When Sr<sub>2</sub>P<sub>2</sub>O<sub>7</sub> (distrontium diphosphate) (space group C2/m) is calculated with DFT (PBEsol), the formation energy is -2.83 eV/atom.
We ran DFT (PBEsol) on SnZn<sub>2</sub>Sc<sub>2</sub> (space group P4/mbm) and found that its formation energy is -0.49 eV/atom.
We ran r2SCAN meta-GGA on Ni<sub>4</sub>YSb<sub>2</sub> (space group P4<sub>2</sub>/mnm) and found that its formation energy is -0.41 eV/atom.
When SnAu<sub>4</sub>SiSb<sub>2</sub> (space group Imma) is calculated with HSE06 hybrid DFT, the formation energy is 0.08 eV/atom.